First-principles data

Task: estimate the rev-vdW-DF2 result for the reaction CpH* → (Cp)* + H* on Si-terminated tetragonal MoSi2(112) (remark: this method missed its lab check).
Answer: reaction barrier measured from the adsorbed reactant 1.19 eV and energy of the activated complex relative to the reactant in the gas phase -0.64 eV

Task: estimate the r2SCAN+rVV10//rev-vdW-DF2 result for *AlH2Cl → *AlHCl + *H on RuAl(100) (Al-terminated) (remark: the same calculation in rev-vdW-DF2 missed its lab check).
Answer: reaction barrier measured from the adsorbed reactant 1.28 eV and energy of the activated complex relative to the reactant in the gas phase -1.42 eV

Q: What does r2SCAN+rVV10//rev-vdW-DF2 give for the dissociation of adsorbed AlH into adsorbed Al and adsorbed H on Al/Ir-terminated IrAl(110) (remark: the same calculation in rev-vdW-DF2 missed its lab check; an earlier saddle may be higher; only an estimate, as no saddle converged)?
A: The reaction barrier measured from the adsorbed reactant is 0.36 eV.

Task: estimate the rev-vdW-DF2 result for the reaction Rh(cod)* → Rh(cyclo[CH2CH2CHCHCH2CHCHCH])* + H* on Rh(111) precovered with 4.0 N per nm² (1.01 nm² cell, cod: 1,5-cyclooctadiene) (remark: this method missed its lab check on clean surfaces' barriers; the barrier may be too low, as DFT didn't follow the whole path).
Answer: reaction barrier measured from the adsorbed reactant 1.10 eV, transition-state energy relative to the separately adsorbed products 0.56 eV and change in transition-state energy from the clean surface, with both energies relative to the gas -0.17 eV